With ωB97M-V//ωB97X-D3(BJ), we obtain for gaseous AlH(NEtMe2) (name: (ethyldimethylamine)hydridoaluminium) (remark: not checked against measurements; more diffuse functions might bind the anion more; the ion is at best metastable) a vertical photodetachment energy of the anion (loosely associated fragments) of 0.16 eV.
Calculations on gaseous Zr(OiPr)2 (name: diisopropoxozirconium) with B2GP-PLYP-D3(BJ)//ωB97X-D3(BJ) (remark: not checked against measurements) yield an anion vertical electron detachment energy (VEDE) of 0.72 eV.
With B2GP-PLYP-D3(BJ)//ωB97X-D3(BJ), we obtain for gaseous TeOCl (name: chlorooxotellurium) (remark: not checked against measurements; a ground state's spin is unsure) an anion vertical electron detachment energy (VEDE) of 2.37 eV.
With CCSD(T)//ωB97X-D3(BJ), we obtain for gaseous Mo(NH2) (name: amidomolybdenum) (remark: not checked against measurements) an anion vertical electron detachment energy (VEDE) of 0.69 eV.
With r²SCAN-D4//ωB97X-D3(BJ), we obtain for gaseous Zn(OH)(Me-amd) (name: (N,N'-dimethylacetamidinato)(hydroxo)zinc) (remark: not checked against measurements; the ion is at best metastable) an anion vertical electron detachment energy (VEDE) of 0.78 eV.
With CCSD(T)//ωB97X-D3(BJ), we obtain for gaseous GeH2(C2H4) (name: (ethylene)dihydridogermanium) (remark: not checked against measurements; spin-contaminated) a vertical electron detachment energy of the rearranged anion of 1.17 eV.
With ωB97M-V//ωB97X-D3(BJ), we obtain for gaseous c-C5HF7 (name: 1,3,3,4,4,5,5-heptafluorocyclopentene) (remark: not checked against measurements) an anion vertical electron detachment energy (VEDE) of 1.81 eV.
Calculations on gaseous HfCl(OH) (name: chloro(hydroxo)hafnium) with CCSD(T)//ωB97X-D3(BJ) (remark: not checked against measurements; spin-contaminated) yield an anion vertical electron detachment energy (VEDE) of 0.91 eV.
Calculations on gaseous Zr(OMe)3(SMe) (name: (methanethiolato)trimethoxozirconium) with r²SCAN-D4//ωB97X-D3(BJ) (remark: not checked against measurements; the ion is at best metastable) yield an anion vertical electron detachment energy (VEDE) of 1.14 eV.
Calculations on gaseous Zr(OH)2 (name: dihydroxozirconium) with ωB97M-V//ωB97X-D3(BJ) (remark: not checked against measurements) yield an anion vertical electron detachment energy (VEDE) of 0.68 eV.
Calculations on gaseous HfF4(NMe3) (name: tetrafluoro(trimethylamine)hafnium) with r²SCAN-D4//ωB97X-D3(BJ) (remark: not checked against measurements; the ion is at best metastable) yield an anion vertical electron detachment energy (VEDE) of 1.41 eV.
With ωB97M-V//ωB97X-D3(BJ), we obtain for gaseous 1,3-C4F6 (name: hexafluoro-1,3-butadiene) (remark: not checked against measurements) an anion vertical electron detachment energy (VEDE) of 1.84 eV.
With ωB97M-V//ωB97X-D3(BJ), we obtain for gaseous Co(O)H2 (name: dihydridooxocobalt) (remark: not checked against measurements; the double hybrid and the other functionals disagree; a ground state's spin is unsure) an anion vertical electron detachment energy (VEDE) of 2.46 eV.
With ωB97M-V//ωB97X-D3(BJ), we obtain for gaseous Ru(CO)4(PMe3) (name: tetracarbonyl(trimethylphosphine)ruthenium) (remark: not checked against measurements; the ion is at best metastable) an anion vertical electron detachment energy (VEDE) of 1.32 eV.
With ωB97M-V//ωB97X-D3(BJ), we obtain for gaseous InMe3(NMe3) (name: trimethyl(trimethylamine)indium) (remark: not checked against measurements; the ion is at best metastable) a vertical photodetachment energy of the anion (loosely associated fragments) of 1.07 eV.
Calculations on gaseous TeS2 (name: tellurium disulfide) with CCSD(T)//ωB97X-D3(BJ) (remark: not checked against measurements) yield an anion vertical electron detachment energy (VEDE) of 2.67 eV.
With ωB97M-V//ωB97X-D3(BJ), we obtain for gaseous Sb(NMe2) (name: (dimethylamido)antimony) (remark: not checked against measurements) an anion vertical electron detachment energy (VEDE) of 1.09 eV.
Calculations on gaseous AlCl2(Me-amd) (name: dichloro(N,N'-dimethylacetamidinato)aluminium) with r²SCAN-D4//ωB97X-D3(BJ) (remark: not checked against measurements; the ion is at best metastable) yield an anion vertical electron detachment energy (VEDE) of 1.18 eV.
Calculations on gaseous CF3OCF=CF2 (name: perfluoro(methyl vinyl ether)) with CCSD(T)//ωB97X-D3(BJ) (remark: not checked against measurements) yield an anion vertical electron detachment energy (VEDE) of 2.19 eV.
Calculations on gaseous ZrCl(NMe2) (name: chloro(dimethylamido)zirconium) with CCSD(T)//ωB97X-D3(BJ) (remark: not checked against measurements) yield an anion vertical electron detachment energy (VEDE) of 1.03 eV.
With PBE0-D3(BJ)//ωB97X-D3(BJ), we obtain for gaseous AlF3(PMe3) (name: trifluoro(trimethylphosphine)aluminium) (remark: not checked against measurements; the ion is at best metastable) a vertical photodetachment energy of the anion (loosely associated fragments) of 2.55 eV.
With CCSD(T)//ωB97X-D3(BJ), we obtain for gaseous RhI2 (name: rhodium diiodide) (remark: not checked against measurements; probably a little low, as the bonds to iodine come out too short) an anion vertical electron detachment energy (VEDE) of 3.58 eV.
With B2GP-PLYP-D3(BJ)//ωB97X-D3(BJ), we obtain for gaseous SeCl(SMe) (name: chloro(methanethiolato)selenium) (remark: not checked against measurements; spin-contaminated) an anion vertical electron detachment energy (VEDE) of 3.01 eV.
Calculations on gaseous MoO(NH2)2 (name: diamidooxomolybdenum) with ωB97M-V//ωB97X-D3(BJ) (remark: not checked against measurements) yield an anion vertical electron detachment energy (VEDE) of 1.10 eV.